Simulation summary

- Bi7AuGe8Te20 in Cm, (001) surface: r2SCAN+rVV10 surface energy per unit area 0.15 J/m^2
- RhIr4 in I4/m, (101) surface: r2SCAN surface energy per unit area 3.08 J/m^2
- triclinic Ag9Si2O11N(02-1) surface in P1: r2SCAN surface energy per unit area 0.49 J/m^2
- orthorhombic Cu6Pd6La(130) surface in Immm: r2SCAN surface energy per unit area 1.61 J/m^2
- tetragonal AlIn2Sb3(110) surface in I-4m2: r2SCAN+rVV10 surface energy per unit area 0.75 J/m^2
- monoclinic GaFeMn2N(110) surface in C2/m: r2SCAN surface energy per unit area 1.27 J/m^2
- rhombohedral NiBa3O4(0001) surface in R-3c: r2SCAN+rVV10 surface energy per unit area 0.72 J/m^2
- monoclinic C2SO4F4(210) surface in P2_1/c: r2SCAN+rVV10 surface energy per unit area 0.11 J/m^2
- hexagonal InCuLa(11-21) surface in P-62m: r2SCAN surface energy per unit area 0.98 J/m^2
- orthorhombic Pt2Ge3(210) surface in Pnma: r2SCAN surface energy per unit area 1.15 J/m^2
- tetragonal SnIr2Dy2(301) surface in P4/mbm: r2SCAN (remark: perhaps lowered by a distortion) surface energy per unit area 1.19 J/m^2
- La2Mn2Si2N in C2/m, (001) surface: r2SCAN surface energy per unit area 0.94 J/m^2